Computed values

| Compound | Space group | Theory | Result |
|---|---|---|---|
| Pd4Zn8In | Pmm2 | r²SCAN | N_4d(EF) of Pd in states/(eV·Pd atom) 0.27; N_3d(EF) of Zn in states/(eV·Zn atom) 0.006; N_5s(EF) of In in states/(eV·In atom) 0.084; N_5p(EF) of In in states/(eV·In atom) 0.35 |
| PdCu2AgF8 | C2/m | r2SCAN+U | N_4d(EF) of Ag in states/(eV·Ag atom) 0.74; N_3d(EF) of Cu in states/(eV·Cu atom) 0.059; N_4d(EF) of Pd in states/(eV·Pd atom) 0.87; N_2p(EF) of F in states/(eV·F atom) 0.13 |
| BiCu3Se4 | Pmn21 | r²SCAN | N_6s(EF) of Bi in states/(eV·Bi atom) 0.26; N_6p(EF) of Bi in states/(eV·Bi atom) 0.12; N_3d(EF) of Cu in states/(eV·Cu atom) 0.59; N_4p(EF) of Se in states/(eV·Se atom) 0.94 |
| Mg2Ca10Ba | Fmmm | r²SCAN | N_5d(EF) of Ba in states/(eV·Ba atom) 1.32; N_3d(EF) of Ca in states/(eV·Ca atom) 0.84 |
| SnZnMg5 | P4/mmm | r²SCAN | N_3d(EF) of Zn in states/(eV·Zn atom) 0.005; N_5s(EF) of Sn in states/(eV·Sn atom) 0.027; N_5p(EF) of Sn in states/(eV·Sn atom) 0.28 |
| NiPdAgIn | F-43m | r²SCAN | N_3d(EF) of Ni in states/(eV·Ni atom) 0.83; N_4d(EF) of Pd in states/(eV·Pd atom) 0.27; N_4d(EF) of Ag in states/(eV·Ag atom) 0.061; N_5s(EF) of In in states/(eV·In atom) 0.064; N_5p(EF) of In in states/(eV·In atom) 0.45 |
| Ru2ScSi | P4/mmm | r²SCAN | N_3d(EF) of Sc in states/(eV·Sc atom) 0.22; N_4d(EF) of Ru in states/(eV·Ru atom) 0.57; N_3p(EF) of Si in states/(eV·Si atom) 0.16 |
| La4AlSn8 | Pmm2 | r²SCAN | N_5d(EF) of La in states/(eV·La atom) 0.40; N_4f(EF) of La in states/(eV·La atom) 0.077; N_3p(EF) of Al in states/(eV·Al atom) 0.13; N_5s(EF) of Sn in states/(eV·Sn atom) 0.031; N_5p(EF) of Sn in states/(eV·Sn atom) 0.24 |